According to r2SCAN, Mn2Al9 (space group No. 14) has a slope of ln(magnetic moment) vs. ln(volume) of 4.07 and a bulk modulus of 73.2 GPa.
According to r2SCAN, Mn2GaSe4 (space group No. 227) has a net spin moment of 1.28 μB per atom.
At the r2SCAN level, YMnFeB2 (space group I-4m2) shows a cell volume per atom of 12.3 Å³ per atom.
According to r2SCAN, Ca2Rh3As (space group No. 166) has a formation energy per atom of -0.73 eV per atom.